Calculated properties

Cl_O defect in a-In-Zn-O (In/Zn = 2/1), charge +1, as a chloride ion, with Cl bonded to In at 2.58 Å, In at 2.69 Å, In at 2.81 Å, In at 2.83 Å by DFT-r2SCAN (remark: a learned potential made the glass) -> largest harmonic vibrational wavenumber with only the defect atoms free to move 271 cm^-1, atoms-in-molecules (AIM) charge on that chlorine atom -0.69 e